Simulation summary

| Compound | Space group | Case | Functional | Remark | Result |
|---|---|---|---|---|---|
| α-quartz SiO2 | P3221 | N on O's site next to P on Si's site, in its lowest form at each charge | HSE | not checked against measurements | trap level Et − Ev (1+/0) 1.63 eV; pressure coefficient of the (+1/0) transition level relative to the valence band maximum 27 meV/GPa; pressure coefficient of the energy separation from the (+1/0) level up to the CBM 78 meV/GPa |
| cubic C | Fd-3m | tensile loading in the [210] direction, uniaxial stress state | r²SCAN | - | transverse strain perpendicular to the loading direction and to [001] at 15% tensile strain -0.2 %; transverse strain perpendicular to the loading direction and to [001] at 17.5% tensile strain -0.2 % |
| Mo(110)-(2×1)-O (θ = 1/2, 3-fold hollow sites) | - | C atom (in C2H5S; bonded to 3 H and C) of reacted EtSH (split into C2H5S (on Mo) and H (on Mo)), at a coverage of 0.89/nm² | PBEsol ΔSCF on r²SCAN+rVV10 geometries | its lab check passed, but had no case like this; other products may be lower; the hole is probably overscreened in this small cell | C 1s core-level binding energy (CLBE, Fermi-level reference, aligned to one measured peak) 284.93 eV |
| CH3O adlayer on the Al-terminated Al3Ta (110) facet | - | surface cell area 1.4 nm² | rev-vdW-DF2 | the surface itself rearranges; lies above a mixture of thinner and denser layers in rev-vdW-DF2 | electron work function at a surface coverage of 12.2 nm⁻² 2.45 eV; mean Bader charge per adsorbate at 12.2 per nm² -0.90 e |